First-principles data

A Ga atom (neighbours O at 1.85, 1.86 and 1.87 Å; H at 1.57 Å; nearest metal Zn at 2.63 Å; 1.57 Å from the defect) at interstitial H (charge -1; as H on metal; nearest metals Ga at 1.6 Å, Ga at 2.0 Å, In at 2.6 Å, Zn at 3.5 Å and Zn at 3.5 Å) in melt-quenched amorphous InGaZnO₄ (quench rate 270 K/ps) was studied in LAK ΔSCF on r²SCAN geometries (remark: not checked against measurements; a learned potential made the glass; usually not the lowest form at this charge; without the cell's charged background, about 0.2 eV higher per unit of positive charge), where its core-level Ga 2p binding-energy shift (relative to its element's mean in the defect-free film) equals -0.26 eV.